The initial uptake of bis(ethylbenzene)molybdenum after the inhibitor acetic acid (100 Pa; a full layer wherever it stays) on bare W(110) against amorphous Si3N4 having 4.3 NH2 and 4.3 NH sites per nm² (precursor partial pressure 10 Pa) was studied in transition-state theory on rev-vdW-DF2//r2SCAN+rVV10 (no better than guessing on published processes) (remark: this method missed its lab check on sticking probabilities; first steps on ideal surfaces, not a film's selectivity; one patch of a glass that a learned potential made; the slab has a lower form; this approach missed its lab check on selectivity; uptake on Si3N4 is rough; uptake on W(110) is rough), where its log10 of the uptake rate on W(110) over that on Si3N4 (150 °C) equals 5.2, its log10 of the uptake rate on W(110) over that on Si3N4 (250 °C) equals 4.2 and its log10 of the uptake rate on W(110) over that on Si3N4 (350 °C) equals 3.6.